Calculated properties

[PBEsol ΔSCF on r²SCAN+rVV10 geometries] (-111)-oriented monoclinic HfO2 after surface hydroxylation (2.3 × 10¹⁴ terminal and 2.3 × 10¹⁴ bridging OH groups/cm²), surface Hf atom (bonded to 6 O, and to O of the adsorbate; 1.6 Å below the adsorbate-free surface's top heavy atom; one of 2 alike) beside the adsorbed product of the step O-Si(OEt)3* + H2O → O-Si(OH)(OEt)2* + EtOH (earlier: Si(OEt)4 binds at O-H and loses OEt as EtOH), coverage 0.76 per nm² (remark: its lab check passed, but had no case like this; the product may have lower forms; less sure for a transition metal in a compound): Hf 4f7/2 chemical shift referenced to the substrate's own Hf 4f7/2 line = 0.18 eV